DFT results

Within PBE, orthorhombic Ge₂TaTi(0 1 0) surface in No. 38 (9.1 Å slab) is found to have a density of states within about 0.2 eV of the Fermi energy of 0.825 states/eV per atom.

Within PBE, ε-Ag₃Sn(1 0 0) surface (7.2 Å slab) is found to have a density of states within about 0.2 eV of the Fermi energy of 0.290 states/eV per atom.

A (010) film of PdAuSn8 (about 12 Å thick (on the ordered crystal's own axes), with Ge for the outermost Sn) was studied in r2SCAN (remark: doubtful), where its density of states within about 0.2 eV of the Fermi energy equals 0.305 states/eV per atom.

tetragonal AgMn₂Ni(1 1 0) surface in No. 123 (4.1 Å slab) was studied in PBE (remark: doubtful), where its density of states within about 0.2 eV of the Fermi energy equals 0.532 states/eV per atom and its degree of spin polarisation around E_F equals -44.34 %.

tetragonal N₂TiZr(1 1 0) surface in No. 123 (8.9 Å slab) was studied in PBEsol, where its density of states within about 0.2 eV of the Fermi energy equals 0.497 states/eV per atom.

The (11-20) surface of CdSnAs2 in R-3m (6.0 Å film) was studied in PBEsol, where its density of states within about 0.2 eV of the Fermi energy equals 0.777 states/eV per atom.

Within PBE, the (11-20) surface of RuIr in P-6m2 (9.6 Å film) is found to have a density of states within about 0.2 eV of the Fermi energy of 1.414 states/eV per atom.

orthorhombic GeSi₃W₂(0 1 0) surface in No. 38 (9.1 Å slab) was studied in PBEsol (remark: doubtful), where its density of states within about 0.2 eV of the Fermi energy equals 0.490 states/eV per atom.

Within r2SCAN, tetragonal FeLaSi(1 0 0) surface in No. 129 (4.0 Å slab) (remark: doubtful) is found to have a density of states within about 0.2 eV of the Fermi energy of 1.216 states/eV per atom.

Within WC, the (10-10) surface of Ba2TiNbS6 in P-3m1 (5.8 Å film) is found to have a density of states within about 0.2 eV of the Fermi energy of 0.104 states/eV per atom.

An isolated sheet of monoclinic MoTe₂ (2 monolayers) was studied in rev-vdW-DF2, where its density of states within about 0.2 eV of the Fermi energy equals 0.305 states/eV per atom.

Within PBE, monoclinic C₅W₆(1 1 0) surface in No. 12 (13.1 Å slab) is found to have a density of states within about 0.2 eV of the Fermi energy of 0.387 states/eV per atom.